Computed values

Within an independent-particle absorption spectrum (r2SCAN, shifted to HSE06's gap), Zn2BeO3 [Imm2] is found to have a calculated height of the onset of absorption above the band gap of 0.06 eV, a birefringence at 589 nm of 0.026 and a refractive index at 589 nm of 1.89.
Within an independent-particle absorption spectrum (r2SCAN+U, shifted to HSE06's gap), Ag₂CoFeO₄ [R3̄m] (gap: HSE06, wavelength: 193, thickness: 500) is found to have a calculated height of the onset of absorption above the band gap of 0.28 eV, a refractive index at 193 nm of 1.72 and a birefringence at 193 nm of 0.503.
W₇Te₆S₈ [P6̄] was studied in an independent-particle absorption spectrum (r2SCAN, shifted to HSE06's gap), where its calculated height of the onset of absorption above the band gap equals 0.02 eV, its birefringence at 589 nm equals 1.027 and its refractive index at 589 nm equals 4.25.
Within an independent-particle absorption spectrum (r2SCAN, shifted to HSE06's gap), Fe₂CoAs₂P₄ [P2₁/c] (gap: HSE06, wavelength: 248, thickness: 500) is found to have a calculated height of the onset of absorption above the band gap of 0.43 eV, a refractive index at 248 nm of 3.11 and a birefringence at 248 nm of 0.474.
NdAsSe [Imm2] (gap: HSE06, wavelength: 589, thickness: 500) was studied in an independent-particle absorption spectrum (r2SCAN+rVV10, shifted to HSE06's gap) (remark: 4f levels left out), where its calculated height of the onset of absorption above the band gap equals 0.02 eV, its refractive index at 589 nm equals 3.54 and its birefringence at 589 nm equals 1.263.
β-SrHfS₃ (gap: G0W0, wavelength: 248, thickness: 500) was studied in an independent-particle absorption spectrum (r2SCAN+rVV10, shifted to G0W0's gap), where its calculated height of the onset of absorption above the band gap equals 0.05 eV, its refractive index at 248 nm equals 2.24 and its birefringence at 248 nm equals 0.204.
ZnSn3O4 [Fm-3m] was studied in an independent-particle absorption spectrum (r2SCAN, shifted to HSE06's gap), where its calculated height of the onset of absorption above the band gap equals 0.74 eV, its birefringence at 589 nm equals 0.000 and its refractive index at 589 nm equals 2.79.
Within r2SCAN, ZnGaAlSiAs4 [I-4] (gap: own, wavelength: 589, thickness: 500) is found to have a calculated height of the onset of absorption above the band gap of 0.42 eV, a calculated Kane energy of the transition across the least direct gap of 0.00 eV, a refractive index at 589 nm of 3.60 and a birefringence at 589 nm of 0.041.
Within an independent-particle absorption spectrum (r2SCAN, shifted to HSE06's gap), MoB₂O₆ [C2] (gap: HSE06, wavelength: 589, thickness: 500) is found to have a calculated height of the onset of absorption above the band gap of 0.09 eV, a refractive index at 589 nm of 1.71 and a birefringence at 589 nm of 0.042.
Within an independent-particle absorption spectrum (r2SCAN, shifted to HSE06's gap), W15Te6Se14S10 [P-6] is found to have a calculated height of the onset of absorption above the band gap of 0.27 eV, a birefringence at 589 nm of 0.874 and a refractive index at 589 nm of 4.16.
Pb₄La₄Ti₇O₂₄ [P3] (gap: own, wavelength: 775, thickness: 500) was studied in r2SCAN, where its calculated height of the onset of absorption above the band gap equals 0.21 eV, its calculated Kane energy of the transition across the least direct gap equals 0.02 eV, its refractive index at 775 nm equals 2.49 and its birefringence at 775 nm equals 0.103.
PtSnSe [Pca2₁] (gap: HSE06, wavelength: 589, thickness: 500) was studied in an independent-particle absorption spectrum (r2SCAN+rVV10, shifted to HSE06's gap), where its calculated height of the onset of absorption above the band gap equals 0.57 eV, its refractive index at 589 nm equals 4.90 and its birefringence at 589 nm equals 0.210.
Ga3B17N18 [Amm2] was studied in an independent-particle absorption spectrum (r2SCAN, shifted to HSE06's gap), where its calculated height of the onset of absorption above the band gap equals 0.06 eV, its birefringence at 589 nm equals 0.303 and its refractive index at 589 nm equals 1.72.
Dy₉S₈F₁₁ [Imm2] was studied in an independent-particle absorption spectrum (r2SCAN+rVV10, shifted to HSE06's gap) (remark: 4f levels left out), where its calculated height of the onset of absorption above the band gap equals 0.46 eV, its birefringence at 589 nm equals 0.230 and its refractive index at 589 nm equals 2.37.
GeSb₁₂O₂₀ [I23] was studied in an independent-particle absorption spectrum (r2SCAN, shifted to HSE06's gap), where its calculated height of the onset of absorption above the band gap equals 0.51 eV, its birefringence at 589 nm equals 0.000 and its refractive index at 589 nm equals 2.42.
Ag₂MgO₄ [I4₁/a] was studied in an independent-particle absorption spectrum (r2SCAN, shifted to HSE06's gap), where its calculated height of the onset of absorption above the band gap equals 0.24 eV, its birefringence at 589 nm equals 0.368 and its refractive index at 589 nm equals 3.18.